{"formula": "La8Fe4Ti4GeAsP2N12", "sg": "Pmm2", "case": "double counting: fixed, bands: pbesol, kelvin: 600", "xc": "PBEsol+DMFT at 600 K with a fixed double counting, paramagnetic", "paramagnetic DMFT band gap [eV]": 0.0, "correlation-induced mass enhancement calculated with DMFT": 2.11, "DMFT Sommerfeld coefficient per mole of formula units [mJ/(mol K²)]": 67.5, "largest persistent on-site moment along one axis in the paramagnetic DMFT solution [μB]": 1.01, "largest single-axis instantaneous local moment from dynamical mean-field theory [μB]": 2.04}
{"formula": "Zn2GeO3", "sg": "P212121", "xc": "PET-MAD, harmonic, on a structure that the potential relaxed and DFT didn't", "frequency of the softest zone-centre optic mode with a machine-learning interatomic potential (negative when imaginary) [cm^-1]": 56, "maximum phonon frequency at Γ from a machine-learned interatomic potential (no NAC) [cm^-1]": 707, "minimum phonon frequency over cell-doubling q-points with a machine-learned interatomic potential (negative values denote imaginary frequencies) [cm^-1]": 34, "most negative phonon frequency (MLIP, 0 if no imaginary modes) [cm^-1]": 0, "MLIP maximum phonon frequency [cm^-1]": 720, "average phonon frequency from a machine-learning interatomic potential [cm^-1]": 317}
{"formula": "Fe3Ga2Te6", "sg": "P-3m1", "xc": "r²SCAN", "theoretical density [g cm⁻³]": 5.91, "formation energy ΔEcp relative to the most competing phases [meV per atom]": 139, "atomisation energy per atom [eV per atom]": 3.14, "density of states at the Fermi level [per eV per atom]": 0.07}
{"formula": "chalcopyrite ZnGeAs2", "sg": "I-42d", "xc": "r2SCAN+rVV10", "heat of formation [eV per atom]": -0.2, "lab value": "formation enthalpy = -73.2 kJ/mol, or -0.19 eV/atom"}
{"formula": "BaIn2Ge2As2", "sg": "R-3m", "xc": "r²SCAN", "bulk modulus K [GPa]": 52}
{"formula": "KFeS2", "sg": "C2/c", "xc": "r²SCAN", "magnetic moment [μB per atom]": 0.0}
{"formula": "NbSbS3", "sg": "Pnma", "xc": "optB86b-vdW", "magnetic moment [μB per atom]": 0.0}
{"formula": "BiGa2O5", "sg": "Pc", "xc": "the learned potential PET-MAD, at its own relaxed structure and not DFT's", "volume after relaxation with a machine learning potential [Å³ per atom]": 14.61, "MLFF-predicted E_form after MLFF relaxation [eV per atom]": -1.575, "formation energy with respect to competing phases, with relaxations and energies from the same ML interatomic potential [meV per atom]": 154}